Relaxed structures from a DFT study of the aqueous cleavage of the Si-F bond of Si(OH)3-F by acid hydrolysis with H3O⁺; 4 further explicit waters

They can include metastable forms and fragments. Learned potentials proposed many of the starting structures.

The reactants' complex (1 F, 14 H, 8 O and 1 Si atoms, charge +1, singlet), relaxed in B3LYP-D4 in a continuum of water:
24
pbc="F F F"
O 0.31 2.165 -0.406
Si -0.51 1.297 -1.503
O -1.614 0.312 -0.819
O 0.418 0.464 -2.535
F -1.277 2.363 -2.433
O 1.233 -1.408 0.826
O -2.313 0.724 1.758
O 2.576 -0.712 -1.322
O -0.919 -2.279 -0.199
O 0.411 0.781 1.941
H 0.445 1.773 0.491
H -1.962 0.519 0.089
H 1.214 0.005 -2.173
H 0.947 -0.559 1.313
H 1.813 -1.134 0.045
H 0.372 -1.822 0.416
H -2.79 1.538 1.99
H -2.831 0.003 2.151
H 3.304 -0.081 -1.189
H 2.975 -1.474 -1.775
H -0.777 -2.86 -0.963
H -1.268 -1.432 -0.564
H -0.567 0.744 2.084
H 0.81 1.073 2.776

The products' complex (1 F, 14 H, 8 O and 1 Si atoms, charge +1, singlet), relaxed in B3LYP-D4 in a continuum of water:
24
pbc="F F F"
O -0.819 2.062 3.072
Si -0.45 1.17 1.76
O 0.731 1.833 0.827
O -1.869 1.005 0.999
F -1.948 -0.343 -1.299
O 1.839 0.324 -1.19
O -0.783 -2.735 -0.835
O 1.295 -1.782 0.228
O -0.294 0.442 -2.774
O 0.256 -0.272 2.151
H -0.117 2.306 3.694
H 0.602 2.736 0.497
H -1.914 0.503 0.15
H 1.6 0.971 -0.483
H 2.738 0.543 -1.484
H 0.569 0.442 -2.264
H -1.338 -1.935 -0.988
H -1.289 -3.298 -0.227
H 1.611 -1.052 -0.403
H 0.449 -2.221 -0.208
H -1.175 0.057 -2.013
H -0.462 1.362 -3.039
H -0.191 -0.841 2.799
H 0.956 -1.279 1.028

An intermediate (1 F, 14 H, 8 O and 1 Si atoms, charge +1, singlet), relaxed in B3LYP-D4 in a continuum of water:
24
pbc="F F F"
O -1 -2.29 0.882
Si -1.353 -0.813 0.231
O -2.473 0.236 0.843
O -0.297 -0.215 -0.991
F -2.364 -1.421 -0.969
O -0.185 -0.114 1.487
O -0.697 -0.543 -3.489
O 1.833 1.01 -0.554
O 0.332 2.475 1.342
O 2.325 -0.955 1.405
H -1.409 -3.042 0.428
H -3.324 0.233 0.382
H -0.488 -0.346 -1.993
H 2.276 0.386 0.063
H 0.736 -0.51 1.532
H -0.065 0.883 1.503
H -0.027 -0.069 -4.009
H -1.548 -0.181 -3.787
H 1.514 1.732 0.03
H 0.612 0.309 -0.828
H 0.658 2.913 2.145
H -0.392 3.036 1.019
H 2.474 -1.872 1.121
H 2.86 -0.843 2.207
